Crystal & Symmetry & experiment & Method & Remark & Result \\
\hline
Ba$_{2}$Sb & I4/mmm & - & r2SCAN+rVV10 & - & optical absorption per unit volume of a small spherical particle in water between 400 and 700 nm 12 μm²/μm³; optical absorption per unit volume of a small spherical particle in water between 700 and 1350 nm 5.2 μm²/μm³ \\
Ho$_{2}$Sb$_{5}$ & P2$_{1}$/m & - & r2SCAN+rVV10 & - & first-neighbor distance r(Sb–Sb) 2.83 Å; closest Ho–Sb contact distance 3.08 Å \\
RbTlTeSe4 & Cm & - & r2SCAN+rVV10 & - & electron band mass 0.35 m_0 \\
Cd$_{2}$ZrF$_{8}$·6H$_{2}$O & C2/c & - & r2SCAN+rVV10 & - & hole density-of-states effective mass 12 m_0; effective density of states at the valence band edge at room temperature 1e+21 cm⁻³; energy separation between the two highest valence bands 0.00 eV \\
Sn$_{3}$Au$_{8}$Sr$_{2}$Ba & C2/m & - & r2SCAN meta-GGA & - & Fermi-level density of states g(E$_{F}$) in the presence of SOC 0.38 per eV per atom \\
PdLaCaGe$_{2}$ & C2/m & - & r2SCAN meta-GGA & metallic, and in good metals electrons carry most of the heat & Pugh ratio (K/G) 2.00; compressional wave velocity 4.36 km s⁻¹; v$_{t}$ 2.39 km s⁻¹; Debye sound velocity v$_{D}$ 2.66 km s⁻¹; θ$_{D}$ 276 K; minimum phonon thermal conductivity 0.62 W m⁻¹ K⁻¹ \\
HfSc$_{2}$MgS$_{6}$ & R3 & - & r2SCAN meta-GGA & - & V/N 21.0 Å³ per atom \\
Co$_{3}$W & Pmmn & - & r2SCAN meta-GGA & - & maximum sphere-projected spin moment 1.50 Bohr magnetons \\
La2Ni2Al3 & C2/m & - & r2SCAN meta-GGA & - & optical absorption per unit volume of a small spherical particle in water between 400 and 700 nm 17 μm²/μm³; optical absorption per unit volume of a small spherical particle in water between 700 and 1350 nm 6.0 μm²/μm³ \\
Y2AuZn3Ga4 & P-4m2 & - & r2SCAN meta-GGA & - & reflectivity (450 nm) 56 %; reflectivity (550 nm) 56 %; reflectivity (633 nm) 58 %; reflectivity (650 nm) 59 % \\
Ca$_{2}$SrBa$_{6}$ & P$\bar{6}$m2 & - & r2SCAN meta-GGA & - & 5p orbital population per Ba atom (occupied states) 6.0; barycentre of the filled part of the Ba 5p band referenced to the Fermi energy -14.67 eV \\
V$_{4}$GaS$_{8}$ & F$\bar{4}$3m & saturation moment per atom 0.062 μB & r2SCAN + SOC & - & magnetic polarization J (spin only) 0.26 T \\